| crystal | space group | case | observed | functional | result |
|---|---|---|---|---|---|
| Ti2Si2O7 | #12 | spin polarization neglected | - | DFT (r2SCAN) | mass density 3.64 g/cm3; cohesive energy (E_coh) 6.52 eV/atom |
| Sr2ThHfO6 | #14 | - | - | DFT (r2SCAN) | mass density 7.41 g/cm3; formation energy ΔEcp relative to the most competing phases 64 meV atom⁻¹; cohesive energy (E_coh) 6.91 eV/atom |
| Yb5Ge3 | #193 | - | - | DFT (r2SCAN) | mass density 8.71 g/cm3; formation energy ΔEcp relative to the most competing phases 17 meV atom⁻¹; cohesive energy (E_coh) 3.49 eV/atom; Fermi-level density of states 2.66 per eV per atom |
| La4NpN5 | #139 | - | - | DFT (r2SCAN) | mass density 8.01 g/cm3; formation energy ΔEcp relative to the most competing phases 13 meV atom⁻¹; cohesive energy (E_coh) 5.94 eV/atom; Fermi-level density of states 0.32 per eV per atom |
| CaNi2C | P6422 | - | - | DFT (r2SCAN) | mass density 5.57 g/cm3; formation energy ΔEcp relative to the most competing phases 74 meV atom⁻¹; cohesive energy (E_coh) 4.87 eV/atom; Fermi-level density of states 0.24 per eV per atom |
| GdAgGe | #189 | - | - | DFT (r2SCAN) | mass density 8.86 g/cm3; formation energy ΔEcp relative to the most competing phases -61 meV atom⁻¹; cohesive energy (E_coh) 4.26 eV/atom; Fermi-level density of states 0.10 per eV per atom |
| RuB2 | Pmmn | - | density 7.567 g/cm³ (X-ray) | DFT (PBE) | mass density 7.52 g/cm3; formation energy ΔEcp relative to the most competing phases -12 meV atom⁻¹; cohesive energy (E_coh) 6.71 eV/atom; Fermi-level density of states 0.21 per eV per atom |
| Ba3Si2B6O16 | #2 | - | - | DFT (r2SCAN) | mass density 4.22 g/cm3; cohesive energy (E_coh) 6.60 eV/atom |
| KBaNbO4 | #2 | - | - | DFT (r2SCAN) | mass density 4.24 g/cm3; cohesive energy (E_coh) 5.82 eV/atom |
| KMgAs | #129 | - | - | DFT (PBE) | mass density 2.79 g/cm3; cohesive energy (E_coh) 2.47 eV/atom |
| Co2OF3 | P-3m1 | - | - | r2SCAN+rVV10 | mass density 4.67 g/cm3; formation energy ΔEcp relative to the most competing phases 77 meV atom⁻¹; cohesive energy (E_coh) 4.50 eV/atom |
| BaCu2O2 | #21 | - | - | DFT (r2SCAN) | mass density 5.02 g/cm3; cohesive energy (E_coh) 4.56 eV/atom |
| RbZn4Sb3 | #166 | - | - | DFT (PBE) | mass density 5.22 g/cm3; formation energy ΔEcp relative to the most competing phases 23 meV atom⁻¹; cohesive energy (E_coh) 1.80 eV/atom; Fermi-level density of states 0.206 per eV per atom |
| HfOs2 | #194 | - | - | DFT (r2SCAN) | mass density 18.74 g/cm3; formation energy ΔEcp relative to the most competing phases 87 meV atom⁻¹; cohesive energy (E_coh) 7.96 eV/atom; Fermi-level density of states 0.85 per eV per atom |
| ThSnAs2 | #123 | - | - | DFT (PBE) | mass density 7.63 g/cm3; formation energy ΔEcp relative to the most competing phases 128 meV atom⁻¹; cohesive energy (E_coh) 4.53 eV/atom; Fermi-level density of states 0.45 per eV per atom |
| SrLaTiO4 | #12 | - | - | DFT (r2SCAN) | mass density 5.80 g/cm3; formation energy ΔEcp relative to the most competing phases 23 meV atom⁻¹; cohesive energy (E_coh) 6.49 eV/atom; Fermi-level density of states 0.21 per eV per atom |
| LiBaVO4 | #173 | - | - | DFT (r2SCAN) | mass density 4.00 g/cm3; formation energy ΔEcp relative to the most competing phases 36 meV atom⁻¹; cohesive energy (E_coh) 5.69 eV/atom |
| KPtIO6 | P312 | - | - | DFT (r2SCAN) | mass density 5.42 g/cm3; formation energy ΔEcp relative to the most competing phases -16 meV atom⁻¹; cohesive energy (E_coh) 3.54 eV/atom |
| LaFe2PN | #63 | - | - | DFT (r2SCAN) | mass density 6.77 g/cm3; cohesive energy (E_coh) 5.20 eV/atom; Fermi-level density of states 0.44 per eV per atom |
| C15 ScNi2 | - | - | - | DFT (PBE) | mass density 6.52 g/cm3; formation energy ΔEcp relative to the most competing phases -65 meV atom⁻¹; cohesive energy (E_coh) 5.07 eV/atom; Fermi-level density of states 0.70 per eV per atom |
| KTi4C2O3 | #194 | - | - | DFT (r2SCAN) | mass density 4.60 g/cm3; formation energy ΔEcp relative to the most competing phases 27 meV atom⁻¹; cohesive energy (E_coh) 6.37 eV/atom; Fermi-level density of states 0.32 per eV per atom |
| OsIrB | #198 | - | - | DFT (PBE) | mass density 17.81 g/cm3; formation energy ΔEcp relative to the most competing phases 370 meV atom⁻¹; cohesive energy (E_coh) 7.12 eV/atom; Fermi-level density of states 1.06 per eV per atom |
| Hf3Se2S4 | #156 | - | - | r2SCAN+rVV10 | mass density 6.51 g/cm3; formation energy ΔEcp relative to the most competing phases 3 meV atom⁻¹; cohesive energy (E_coh) 5.91 eV/atom |
| Mn7Sb8 | #164 | - | - | r2SCAN+rVV10 | mass density 6.86 g/cm3; formation energy ΔEcp relative to the most competing phases 29 meV atom⁻¹; cohesive energy (E_coh) 3.30 eV/atom; Fermi-level density of states 0.43 per eV per atom |